reaction Rh(acac)(CO)2* → Rh(CO)2* + acac* on Rh(111) precovered with 7.6 CO per nm², 1.57 nm² cell, acac: acetylacetonate; RPBE//rev-vdW-DF2 (remark: the barrier may be far too high, as the path may not begin at the reactant's lowest pose; the barrier may be far too high, as the top wasn't joined to the reactant; no saddle, as the path falls straight to the products); maximum energy along the proposed reaction path, relative to the gas-phase reactant 2.88 eV